DFT results

Within PBEsol, Ta<sub>2</sub>MgBa<sub>3</sub>Se<sub>9</sub> [P-3m1] (remark: without LO-TO splitting) is found to have a highest Γ-point phonon frequency of 311 1/cm. NbAlBa<sub>2</sub>O<sub>6</sub> [Fm-3m] was studied in SevenNet-l3i5 (machine-learned potential), where its longitudinal wave speed c<sub>L</sub> in a polycrystal equals 6.671 km s⁻¹, its speed of sound (shear waves, polycrystal) equals 3.741 km s⁻¹ and its elastic-constant Debye temperature T<sub>D</sub> equals 525.2 K. Sn<sub>4</sub>SO<sub>7</sub> [R3] was studied in PBEsol, where its E<sub>form</sub> equals -1.39 eV atom⁻¹. Ti<sub>2</sub>WZrSi<sub>4</sub> [Pmmm] was studied in r²SCAN, where its DOS within ~0.2 eV of E<sub>F</sub> equals 0.575 states/eV per atom. Si<sub>5</sub>C<sub>3</sub>Ge<sub>2</sub> [P3m1] was studied in rev-vdW-DF2, where its DOS within ~0.2 eV of E<sub>F</sub> equals 0.200 states/eV per atom. AlFeRe [I4mm] was studied in WC, where its theoretical band-gap energy equals 0.00 eV. Within HISS, SnZnSb<sub>2</sub> [I-42d] is found to have an average volume per atom of 31.1 Å3/atom. Within r²SCAN, NiP [Pnma] (on the lattice of RuP) is found to have a DOS within ~0.4 eV of E<sub>F</sub> of 0.531 states/eV per atom.